Within rev-vdW-DF2, a 3-atom Al cluster on the bare GaAs(110) surface (lowest-energy structure found, unreacted with the surface) (remark: the same calculation in r2SCAN+rVV10 missed its lab check; the flat form isn't level) is found to have an island binding energy per atom with respect to well-separated adatoms (> 0 if bound) of 0.42 eV, an energy cost of splitting off one atom as an isolated adatom of 0.72 eV, a ΔE per atom relative to bulk metal of 0.76 eV and an average energy per atom needed to remove all atoms of the cluster from the surface to vacuum as free atoms of 2.59 eV.

Ti_6 on bare Si(100)-p(2×2) with tilted (buckled) dimers (lowest-energy structure found, unreacted with the surface) was studied in rev-vdW-DF2 (remark: the same calculation in r2SCAN+rVV10 missed its lab check; an atom lies within the surface; a larger cell may hold a lower, longer shape; rests on an intact structure that is metastable against reacting with the surface; the flat form isn't level), where its island binding energy per atom with respect to well-separated adatoms (> 0 if bound) equals -0.10 eV, its energy cost of splitting off one atom as an isolated adatom equals -0.16 eV, its ΔE per atom relative to bulk metal equals 0.07 eV, its average energy per atom needed to remove all atoms of the cluster from the surface to vacuum as free atoms equals 5.31 eV, its energy required to break up into separate 4- and 2-atom clusters on the surface equals 0.48 eV and its energy required to break up into separate 3- and 3-atom clusters on the surface equals 0.58 eV.

Within rev-vdW-DF2, Ru3 adsorbed on CH$_3$-terminated α-cristobalite SiO$_2$(101) (4.9 Si-CH$_3$/nm²) (lowest-energy structure found, unreacted with the surface) (remark: the same calculation in r2SCAN+rVV10 missed its lab check; rests on an intact structure that is metastable against reacting with the surface) is found to have an island binding energy per atom with respect to well-separated adatoms (> 0 if bound) of 2.03 eV, a ΔE per atom relative to bulk metal of 4.22 eV and an average energy per atom needed to remove all atoms of the cluster from the surface to vacuum as free atoms of 2.94 eV.

Al3 cluster adsorbed on the bare theta-TaN(0001) surface with Ta termination (lowest-energy structure found, unreacted with the surface) was studied in r²SCAN+rVV10 (remark: this method missed its lab check; the program warned about an electronic state; the slab's magnetism may be an artefact), where its island binding energy per atom with respect to well-separated adatoms (> 0 if bound) equals 0.31 eV, its energy cost of splitting off one atom as an isolated adatom equals 0.80 eV, its ΔE per atom relative to bulk metal equals -0.75 eV and its average energy per atom needed to remove all atoms of the cluster from the surface to vacuum as free atoms equals 4.49 eV.